1. KGd2CuMo4O16 (C2/c): r2SCAN elastic constant (C44) 25.1 GPa, elastic constant (C55) 27.9 GPa, elastic constant (C66) 30.9 GPa, elastic constant (C15) 7.6 GPa, elastic constant (C25) 9.4 GPa, elastic constant (C35) 22.0 GPa